We ran r2SCAN+rVV10 on the etch step (*Ge)2(*GeH)Ge(SH) + HBr(g) → (*Ge)2GeBr(SH) + *GeH2 (HBr breaking the Ge-Ge dimer bond) on SH/H-terminated Ge(100)-(2×1), one SH and one H per dimer, with the SH groups all on one side of the row (at a site where one Ge atom starts bonded to S at 2.26, Ge at 2.45, Ge at 2.46, Ge at 2.50 Å, 1.28 nm² cell) and found that its r(Ge–Br) for the newly formed bond, product is 2.41 Å and its r(Ge–H) for the newly formed bond, product is 1.53 Å.